Calculated properties

Y3S2F5 (R-3m, #166) / r2SCAN, with faces that a learned potential relaxed and DFT didn't / formation energy of a 5 nm particle, from slabs that a learned potential relaxed and DFT didn't -3.643 eV per atom
MnGaGe (P4/nmm, #129) / r2SCAN, with faces that a learned potential relaxed and DFT didn't / formation energy of a 5 nm particle, from slabs that a learned potential relaxed and DFT didn't 0.051 eV per atom
NaZrAsCl (P4/mmm, #123), face: (0 0 1) / r2SCAN+rVV10, with faces that a learned potential relaxed and DFT didn't / formation energy of a 5 nm particle, from slabs that a learned potential relaxed and DFT didn't -1.281 eV per atom
CaGaC3 (P6/mmm, #191) / r2SCAN, with faces that a learned potential relaxed and DFT didn't / formation energy of a 5 nm particle, from slabs that a learned potential relaxed and DFT didn't -0.128 eV per atom
YScGaBr (P3m1), face: (0 0 1) / r2SCAN, with faces that a learned potential relaxed and DFT didn't / formation energy of a 5 nm particle, from slabs that a learned potential relaxed and DFT didn't -0.690 eV per atom
KEuO2 (R-3m, #166) / r2SCAN, with faces that a learned potential relaxed and DFT didn't / formation energy of a 5 nm particle, from slabs that a learned potential relaxed and DFT didn't -2.458 eV per atom
BaAlF5 (P21) / r2SCAN, with faces that a learned potential relaxed and DFT didn't / formation energy of a 5 nm particle, from slabs that a learned potential relaxed and DFT didn't -4.007 eV per atom
BiCuOSe (P4/nmm, #129) / r2SCAN, with faces that a learned potential relaxed and DFT didn't / formation energy of a 5 nm particle, from slabs that a learned potential relaxed and DFT didn't -0.627 eV per atom
BaGaSiH (P3m1), face: (0 0 1) / r2SCAN, with faces that a learned potential relaxed and DFT didn't / formation energy of a 5 nm particle, from slabs that a learned potential relaxed and DFT didn't -0.382 eV per atom
La2Ni2I (P63/mmc) / r2SCAN+rVV10, with faces that a learned potential relaxed and DFT didn't / formation energy of a 5 nm particle, from slabs that a learned potential relaxed and DFT didn't -0.591 eV per atom
RbNdTi2O6 (P4/mmm, #123) / r2SCAN, with faces that a learned potential relaxed and DFT didn't / formation energy of a 5 nm particle, from slabs that a learned potential relaxed and DFT didn't -3.169 eV per atom
Li3LaSb2 (P-3m1), face: (0 0 1) / r2SCAN, with faces that a learned potential relaxed and DFT didn't / formation energy of a 5 nm particle, from slabs that a learned potential relaxed and DFT didn't -0.905 eV per atom
orthorhombic BaF2 (Pnma) / r2SCAN, with faces that a learned potential relaxed and DFT didn't / formation energy of a 5 nm particle, from slabs that a learned potential relaxed and DFT didn't -4.081 eV per atom
Föppl-structure Li2O2, face: (0 0 1) / r2SCAN, with faces that a learned potential relaxed and DFT didn't / formation energy of a 5 nm particle, from slabs that a learned potential relaxed and DFT didn't -1.470 eV per atom
La3Ru (Pnma, #62) / r2SCAN, with faces that a learned potential relaxed and DFT didn't / formation energy of a 5 nm particle, from slabs that a learned potential relaxed and DFT didn't -0.008 eV per atom
NiZr2S4 (P-3m1, #164) / r2SCAN, with faces that a learned potential relaxed and DFT didn't / formation energy of a 5 nm particle, from slabs that a learned potential relaxed and DFT didn't -1.457 eV per atom
LiMg2F5 (Pmn21) / r2SCAN, with faces that a learned potential relaxed and DFT didn't / formation energy of a 5 nm particle, from slabs that a learned potential relaxed and DFT didn't -3.587 eV per atom
Cd3Zn (P6_3/mmc, #194), face: (0 0 1) / r2SCAN, with faces that a learned potential relaxed and DFT didn't / formation energy of a 5 nm particle, from slabs that a learned potential relaxed and DFT didn't 0.171 eV per atom
Ca2PbZr3N4 (R-3m) / r2SCAN, with faces that a learned potential relaxed and DFT didn't / formation energy of a 5 nm particle, from slabs that a learned potential relaxed and DFT didn't -1.389 eV per atom
Sc2Rh5B2Sb (P4/mbm, #127) / PBEsol, with faces that a learned potential relaxed and DFT didn't / formation energy of a 5 nm particle, from slabs that a learned potential relaxed and DFT didn't -0.623 eV per atom
BaScSb (I4/mmm, #139) / r2SCAN+rVV10, with faces that a learned potential relaxed and DFT didn't / formation energy of a 5 nm particle, from slabs that a learned potential relaxed and DFT didn't -0.821 eV per atom
NdCuO2 (P6_3/mmc, #194) / r2SCAN, with faces that a learned potential relaxed and DFT didn't / formation energy of a 5 nm particle, from slabs that a learned potential relaxed and DFT didn't -2.313 eV per atom
Eu2TeF2 (I4/mmm, #139) / BEEF-vdW, with faces that a learned potential relaxed and DFT didn't / formation energy of a 5 nm particle, from slabs that a learned potential relaxed and DFT didn't -2.901 eV per atom
Sm2O3 (Cmc2_1, #36) / r2SCAN, with faces that a learned potential relaxed and DFT didn't / formation energy of a 5 nm particle, from slabs that a learned potential relaxed and DFT didn't -3.542 eV per atom
ReTeS (F-43m, #216) / r2SCAN+rVV10, with faces that a learned potential relaxed and DFT didn't / formation energy of a 5 nm particle, from slabs that a learned potential relaxed and DFT didn't -0.285 eV per atom
LiCuO2 (C2/m, #12) / r2SCAN, with faces that a learned potential relaxed and DFT didn't / formation energy of a 5 nm particle, from slabs that a learned potential relaxed and DFT didn't -1.185 eV per atom
wurtzite ZnO / r2SCAN, with faces that a learned potential relaxed and DFT didn't / formation energy of a 5 nm particle, from slabs that a learned potential relaxed and DFT didn't -1.490 eV per atom
CaBeF4 (I4_1/a, #88) / r2SCAN, with faces that a learned potential relaxed and DFT didn't / formation energy of a 5 nm particle, from slabs that a learned potential relaxed and DFT didn't -3.830 eV per atom
LuSF (P4/nmm, #129) / r2SCAN, with faces that a learned potential relaxed and DFT didn't / formation energy of a 5 nm particle, from slabs that a learned potential relaxed and DFT didn't -3.116 eV per atom
Tl2CuAlF6 (Fm-3m, #225) / r2SCAN, with faces that a learned potential relaxed and DFT didn't / formation energy of a 5 nm particle, from slabs that a learned potential relaxed and DFT didn't -2.510 eV per atom
CsZr2As3 (P-3m1, #164), face: (0 0 1) / r2SCAN, with faces that a learned potential relaxed and DFT didn't / formation energy of a 5 nm particle, from slabs that a learned potential relaxed and DFT didn't -0.916 eV per atom
Zr2TlN (R-3m) / r2SCAN, with faces that a learned potential relaxed and DFT didn't / formation energy of a 5 nm particle, from slabs that a learned potential relaxed and DFT didn't -0.846 eV per atom